crystal	system	method	remark	result
surface reaction CHCHCH* + O* ⟶ CHCHC* + OH* on the Rh(100) slab	-	rev-vdW-DF2	-	C–H distance in the transition state, breaking bond 1.37 Å; d_TS(H-O), forming bond 1.23 Å; magnitude of the TS imaginary frequency with the slab atoms held fixed 1432 1/cm; net Bader charge of the adsorbate at the transition state -0.95 e; zero-point energy contribution to the forward activation barrier -0.12 eV
CH3OH(ads) → CH2OH(ads) + H(ads) on Ru(0001) with 1.3 nm⁻² of preadsorbed 1,5-cyclooctadiene	1.59 nm² cell, cod: 1,5-cyclooctadiene	rev-vdW-DF2	-	C–H distance in the transition state, breaking bond 1.48 Å; magnitude of the TS imaginary frequency with the slab atoms held fixed 952 1/cm; net Bader charge of the adsorbate at the transition state -0.19 e; zero-point energy contribution to the forward activation barrier -0.17 eV
splitting of chemisorbed CH3CH2CH2C into adsorbed CH3CH2CHC and a hydrogen adatom on Al-terminated Ni2Al3(10-11)	-	rev-vdW-DF2	-	C–H distance in the transition state, breaking bond 1.94 Å; magnitude of the TS imaginary frequency with the slab atoms held fixed 430 1/cm; net Bader charge of the adsorbate at the transition state -2.46 e; zero-point energy contribution to the forward activation barrier -0.18 eV
Ir(cod)(Cp)* → Ir(cyclo[CCH2CH2CHCHCH2CH2CH])(Cp)* + H* on Ir(100)	cod: 1,5-cyclooctadiene	rev-vdW-DF2	-	C–H distance in the transition state, breaking bond 1.61 Å; magnitude of the TS imaginary frequency with the slab atoms held fixed 945 1/cm; net Bader charge of the adsorbate at the transition state 0.24 e; zero-point energy contribution to the forward activation barrier -0.18 eV
reaction Ni(EtCp)2* → Ni(cyclo[C(CHCH3)CHCHCHCH])(EtCp)* + H* on Al/Ni-terminated NiAl(110) precovered with 2.4 (EtCp) per nm²	surface cell area 1.64 nm²	rev-vdW-DF2	the barrier may be too high, as the path starts above the reactants' lowest state; the layer rearranges into a higher form than its reference, and a lower one may exist; the search may have missed a lower arrangement of the layer	C–H distance in the transition state, breaking bond 1.72 Å; magnitude of the TS imaginary frequency with the slab atoms held fixed 1002 1/cm; net Bader charge of the adsorbate at the transition state -0.11 e; zero-point energy contribution to the forward activation barrier -0.19 eV